DFT results

the gas-phase dissociation WCp(CO)2 → WCp(CO) + CO by ωB97M-V//ωB97X-D3(BJ) (remark: not checked against measurements; a ground state's spin is unsure) → bond dissociation energy (BDE) at 0 K 2.35 eV
the gas-phase reaction TiCp(OiPr)3 → TiCp(OiPr)2 + OiPr by PBE0-D3(BJ) → Ti-O bond length to the leaving ligand in the reactant 1.829 Å, cumulative Wiberg-Mayer bond order of the leaving ligand to the remaining fragment 0.91, reciprocal of the compliance constant of the bond that breaks 299 N/m, q_Bader(LG), reactant (LG = leaving group) -0.59 e, D_e to unrelaxed fragments 406 kJ mol⁻¹
bare C54-TiSi2(001), N atom (bonded to N, and to Si and Ti of the surface) of intact adsorbed N2O, coverage 0.64 per nm² by r²SCAN+rVV10 (remark: the thin slab distorts; the surface is metastable, as it has a lower form; at best metastable, as a reacted form is lower) → d(N–N) 1.42 Å, distance from adsorbate N to the bonded surface Si atom 1.77 Å, distance from adsorbate N to the bonded surface Ti atom 2.05 Å, z coordinate relative to the highest non-hydrogen atom of the slab without adsorbate 1.0 Å
diamond (C), Cu_C center, μ_tot(q = -1) = 2 μB, μ_tot(q = -2) = 1 μB by DFT (r2SCAN) (remark: this method missed its lab check) → (-/2-) level relative to the valence band maximum 3.56 eV, (-/2-) level's depth below the conduction band minimum 0.80 eV
SiMe3(NEt2) adsorbed on Mo(110), with half a layer of O in threefold hollows (2×1), coverage 0.89 per nm², intact by vdW-DF2 (remark: not checked against measurements) → adsorbate binding energy E_b (more negative = stronger binding) -0.73 eV
clean (111) surface of copper, reaction Hf(NMe2)4 → C8H23HfN4* + H* (by C-H scission; Hf(NMe2)4 = tetrakis(dimethylamido)hafnium) at a full inhibitor layer of acetylacetone (enol) (bound by Hacac → C5H7O2* + ½ H2; 2.7 per nm²), less one molecule per cell,, supercell area of 1.48 nm² by rev-vdW-DF2//r²SCAN+rVV10 (remark: not checked against measurements; the inhibitors move aside, over an unknown barrier) → ΔE‡ relative to the separated reactants 0.11 eV, activation barrier relative to the adsorbed state 0.90 eV
free-standing (100) film of 4 cation layers cut from body-centred tetragonal (P42/mnm) ZnO, orientation given in the axes of a 5.5 × 5.5 × 3.3 Å cell, both faces clean by r²SCAN+rVV10 (remark: the same calculation in HSE06 missed its lab check; the k-mesh can miss a band edge) → depth of the bulk valence band maximum below the average of the two surface vacuum levels 6.04 eV
oxygen vacancy (V_O) close to the interface between amorphous HfO2 and amorphous InGa3Zn2O8, 2.0 angstroms inside the HfO2 (amorphous) from interface 1 by hybrid DFT (HSE06) (remark: one site in one model; one charge is only metastable; this method missed its lab check) → thermodynamic transition level ε(+1/0) relative to the valence band maximum of amorphous InGa3Zn2O8 4.06 eV
amorphous indium gallium zinc oxide with an atomic ratio of In:Ga:Zn = 2:2:1, O atom (bonded to 3 In and 1 Zn; 3.82 Å from the defect) at interstitial H (charge -1; as a hydroxyl; nearest metals Ga at 2.4 Å, Zn at 2.6 Å, Zn at 2.6 Å, In at 2.8 Å and Ga at 2.9 Å) by DFT (r2SCAN) (remark: such values missed their lab check; a learned potential made the glass; it may ionize in a larger cell; metals trap two of the electrons, and in HSE06 such forms are almost never as stable as charge +1) → oxygen-17 quadrupolar coupling C_Q 2.67 MHz, EFG asymmetry parameter η 0.77
O3 on the bare tantalum (110) surface, coverage 0.81 per nm², reacted: split into 3 × O (on Ta), 2 O-O bonds opened by vdW-DF2 → shortest O(adsorbate)-Ta(surface) bond length 2.06 Å
an isolated pair of neutral W and Pt atoms, lowest electronic state found, spin-unrestricted by scalar-relativistic PBE0 (remark: unlike r2SCAN's) → net number of unpaired electrons at 0.7 Å 6
rutile TiO2 with 1 Sc for Ti and 1 P for Ti in 8 formula units, lowest arrangement found, stress-free, space group Cm by r²SCAN+rVV10 (remark: not checked against measurements) → O-projected weight of the valence band edge 0.97, Ti character of the CBM 0.88, O character of the CBM 0.09
gas-phase dissociative ionization e⁻ + AsH(tBu) → AsH + tBu⁺ + 2 e⁻ by B2GP-PLYP-D3(BJ)//ωB97X-D3(BJ) (remark: not checked against measurements) → minimum energy thermochemically required for the reaction at 0 K 8.92 eV
amorphous In-Ga oxide (In:Ga = 1:2), Ga atom (bonded to 5 O at 1.88 to 2.07 Å), defect-free, quenched sample 1 by r²SCAN with semicore states (remark: such values missed their lab check; a learned potential made the glass) → ⁷¹Ga QCC (C_Q) 25.9 MHz
amorphous indium gallium zinc oxide with an atomic ratio of In:Ga:Zn = 3:2:1, O atom (bonded to 3 In and 1 Ga; 2.65 Å from the defect) at interstitial H (charge -1; as H on metal; nearest metals In at 1.9 Å, In at 2.0 Å, Ga at 2.8 Å, Ga at 3.0 Å and In at 3.5 Å) by LAK on r²SCAN geometries (remark: such values missed their lab check; a learned potential made the glass; the structure isn't a minimum in HSE06; usually not the lowest form at this charge) → oxygen-17 quadrupolar coupling C_Q -1.78 MHz
glassy InGaZnO4, O atom (bonded to 2 In and 2 Zn; 3.44 Å from the defect) at interstitial H (charge -1; as a hydroxyl; nearest metals Zn at 2.4 Å, Zn at 2.4 Å, Zn at 2.5 Å, In at 2.7 Å and Ga at 2.8 Å) by LAK on r²SCAN geometries (remark: such values missed their lab check; a learned potential made the glass; metals trap two of the electrons, and in HSE06 such forms are almost never as stable as charge +1; includes a lasting rearrangement of the glass) → oxygen-17 quadrupolar coupling C_Q 1.07 MHz